- TiMoS2Se2 (P3m1), +1.5% uniaxial strain along [11-20]: GFN1-xTB (tight binding) (remark: doubtful: it relaxed to a cell whose proportions differ from the given one's by over 8%) electronic density of states near the Fermi level (within about 0.4 eV) 0.464 states/eV per atom, energy relative to the unstrained structure 1.538 meV atom⁻¹, σ (uniaxial, tension positive) 1.560 GPa
- monoclinic TiReS2Se2 (Pm), +1% isotropic strain within the (001) plane: PBE+D3(BJ) electronic density of states near the Fermi level (within about 0.4 eV) 0.494 states/eV per atom, energy relative to the unstrained structure 1.519 meV atom⁻¹, mean in-plane normal stress in the tension-positive convention 1.482 GPa
- rhombohedral TaNb6N7 (R-3), at 3 GPa: DFT (PBEsol) electronic density of states near the Fermi level (within about 0.4 eV) 0.417 states/eV per atom
- orthorhombic ordered PtGe0.5Si0.5 (Pmc21), uniaxial [010] strain of +1.5%, laterally clamped: LAK electronic density of states near the Fermi level (within about 0.4 eV) 0.231 states/eV per atom
- monoclinic PtPdSi2 (Cc): DFT (PBE) electronic density of states near the Fermi level (within about 0.4 eV) 0.255 states/eV per atom, ΔE relative to the P21/m configuration 3.131 meV atom⁻¹
- Ga3Al3N5As (Cm): PW91+SOC electronic density of states near the Fermi level (within about 0.4 eV) 0.046 states/eV per atom
- tetragonal HfZrNb2O8 (P-4m2): DFT (r2SCAN) (remark: doubtful) electronic density of states near the Fermi level (within about 0.4 eV) 0.508 states/eV per atom
- La3Ti2FeO9 (P4/mmm), at 16 GPa: DFT (PBE) electronic density of states near the Fermi level (within about 0.4 eV) 0.315 states/eV per atom
- hexagonal HfNbN2 (P-6m2): PW91 electronic density of states near the Fermi level (within about 0.4 eV) 0.368 states/eV per atom
- monoclinic Zr2SnMoTe8 (P2/m): rVV10 (remark: not the ground state) electronic density of states near the Fermi level (within about 0.4 eV) 0.541 states/eV per atom, electron spin polarization in an energy window around EF 14.47 %, largest local spin magnetic moment μ_spin 0.729 Bohr magnetons
- trigonal TaWS4 (P-3m1): DFT (LDA) (remark: doubtful) electronic density of states near the Fermi level (within about 0.4 eV) 0.323 states/eV per atom
- orthorhombic AuAg2CuIn12 (Pmm2), (100) biaxial strain, ε∥ = +1.6%, ε⊥ = 0: DFT (r2SCAN) electronic density of states near the Fermi level (within about 0.4 eV) 0.342 states/eV per atom, mean in-plane normal stress in the tension-positive convention 1.637 GPa
- WMo5N6 (C2/m), +3.38% shear strain between [100] and [001]: DFT (PBE) electronic density of states near the Fermi level (within about 0.4 eV) 0.485 states/eV per atom, energy relative to the unstrained structure 9.540 meV atom⁻¹, τ 8.958 GPa
- orthorhombic Ta2Mo2GeSi7 (Imm2): DFT (PBEsol) electronic density of states near the Fermi level (within about 0.4 eV) 0.289 states/eV per atom
- VWO5 (Pmn21): DFT (r2SCAN) electronic density of states near the Fermi level (within about 0.4 eV) 0.094 states/eV per atom, electron spin polarization in an energy window around EF 60.26 %, largest local spin magnetic moment μ_spin 0.908 Bohr magnetons
- Au4Ag5Sn3 (P3m1): DFT (r2SCAN) electronic density of states near the Fermi level (within about 0.4 eV) 0.234 states/eV per atom